Calculated properties

Ir(111) with one fcc-bound O atom per four top-layer Ir atoms (2×2 periodicity), surface Ir atom (bonded to O and 9 Ir, and to Zr of the adsorbate; 1.3 Å below the adsorbate-free surface's top heavy atom) beside intact adsorbed Zr(NMe2)4, 0.98 nm⁻² coverage
functional: r2SCAN on r2SCAN+rVV10 geometries
Bader charge of Ir (ground state): -0.04 e
Bader charge of Ir (with the core hole, counting its charge): -0.18 e